(0001)-oriented 4H-SiC with an otherwise H-saturated surface, reaction SiH3* + H* → SiH2* + H2(g) (elimination from an adsorbed fragment; the group's H leaves with the other site's H, and its Si atom bonds to that site) at two neighbouring top atoms (Si-SiH3 and Si-H), 0.98 nm² cell / rev-vdW-DF2//r2SCAN+rVV10 (remark: not checked against measurements) / energy barrier 2.91 eV / Ea,rev (from adsorbed products) 1.61 eV